First-principles data

A neutral vacancy on the Na sublattice (VNa) in NaSO2Br (P2_1/m, monoclinic) (30-atom supercell, referenced to the pure elements) was studied in MS-B86bl (remark: doubtful: it includes the strain energy of another functional's geometry), where its formation energy equals 4.1 eV.
A neutral Cu interstitial in BaFeS2O8 (P-3) (36-atom cell, from the pure elements) was studied in SOGGA11 (remark: doubtful: it includes the strain energy of another functional's geometry), where its formation energy equals 3.8 eV.
A neutral vacancy on the Ti sublattice (VTi) in TiRhP (P31m, trigonal) (27-atom supercell, referenced to the pure elements) was studied in DFT-HSE06 (remark: doubtful: it includes the strain energy of another functional's geometry), where its formation energy equals 3.2 eV.
A neutral vacancy on the B sublattice (VB) (next to 4 P) in AlB3P3As (Pm, monoclinic) (32-atom supercell, referenced to the pure elements) was studied in DFT-PBEsol, where its formation energy equals 1.9 eV.
Within DFT (LDA), a neutral vacancy on the vanadium sublattice (v(V)) (next to 13 V and 1 Zn) in V8Zn (I4/mmm, tetragonal) (supercell size: 27 atoms, chemical potential limit: Zn-rich) (remark: doubtful: it includes the strain energy of another functional's geometry) is found to have a formation energy of 3.1 eV.
Within DFT-r2SCAN, a neutral S-on-Se antisite (SSe) (site 2 of 2) in Pb5S2Se2Te (Cm, monoclinic) (30-atom supercell, referenced to the pure elements) is found to have a formation energy of 0.0 eV.
A neutral Mg-on-Rh antisite in Mg4RhNi (P4/mmm) (24-atom cell, from the pure elements) was studied in DFT-PBEsol, where its formation energy equals 1.3 eV.
A neutral Nb-on-Pd antisite in NbFe2Pd (P4/mmm) (32-atom cell, from the pure elements) was studied in MACE-MPA-0 (machine-learned potential), where its formation energy equals 1.2 eV.
A neutral Si-on-Al antisite (SiAl) in La3PdAl3Si2 (P31m, trigonal) (27-atom supercell, referenced to the pure elements) was studied in DFT-HSE06 (remark: doubtful: it includes the strain energy of another functional's geometry), where its formation energy equals 0.3 eV.
A neutral N-on-Al antisite (NAl) (next to 4 P) in Ga2Al2NP3 (P3m1, trigonal) (32-atom supercell, referenced to the pure elements) was studied in DFT-PBEsol, where its formation energy equals 3.7 eV.
Within DFT-HSE06, a neutral vacancy on the Pd sublattice (VPd) (site 1 of 4) in MgTi2Pd9 (P4/mmm, tetragonal) (48-atom supercell, referenced to the pure elements) (remark: doubtful: it includes the strain energy of another functional's geometry) is found to have a formation energy of 1.8 eV.
A neutral La-on-Zr antisite (LaZr) in La2Zr2O5Te2 (I4/mmm, tetragonal) (33-atom supercell, referenced to the pure elements) was studied in MS-B86bl (remark: doubtful: it includes the strain energy of another functional's geometry), where its formation energy equals 0.4 eV.
A neutral Ti-on-Al antisite (TiAl) (site 2 of 2) in Sc12TiAl3 (P4/mmm, tetragonal) (32-atom supercell, referenced to the pure elements) was studied in PET-OMat-S (machine-learned potential), where its formation energy equals 1.7 eV.
A neutral H interstitial in RhNi4CuAl6 (Amm2) (24-atom cell, from the pure elements) was studied in DFT-PBEsol, where its formation energy equals 0.6 eV.
A neutral H interstitial defect (H(i)) in Zr4C3P (P6_3/mmc, hexagonal) (48-atom supercell, referenced to the pure elements) was studied in DFT-PBEsol, where its formation energy equals 0.5 eV.
Within DFT-r2SCAN, a neutral vacancy on the N sublattice (VN) (next to 4 Mo and 1 Ta) in Ta2MoN3 (Pmc2_1, orthorhombic) (24-atom supercell, referenced to the pure elements) is found to have a formation energy of 0.7 eV.